First-principles data

| Compound | Symmetry | Case | Functional | Result |
|---|---|---|---|---|
| CsCdInP2 | C2/m | S substituting for P (3-fold site), 1 in 12 | HSE06 | calculated maximum gap around the Fermi energy 1.003 eV; calculated energy of the lowest unoccupied state relative to the highest occupied state 0.000 eV |
| magnesium gallium tin nitride MgGa2SnN4 | Pm | - | r2SCAN-L | calculated maximum gap around the Fermi energy 1.110 eV; calculated energy of the lowest unoccupied state relative to the highest occupied state 1.110 eV |
| CsCuS | Cmcm | P substituting for S, 1 in 12 | HSE06 | calculated maximum gap around the Fermi energy 1.328 eV; calculated energy of the lowest unoccupied state relative to the highest occupied state 1.284 eV; total magnetic moment per cell 1 μ_B; maximum spin magnetic moment on a single atom 0.323 μ_B |
| ordered Ta0.5Nb1.5O5 | P1 | neutral antisite Ta on the Nb sublattice (site 3 of 3), supercell of 28 atoms | r²SCAN | calculated maximum gap around the Fermi energy 2.755 eV; calculated energy of the lowest unoccupied state relative to the highest occupied state 2.755 eV |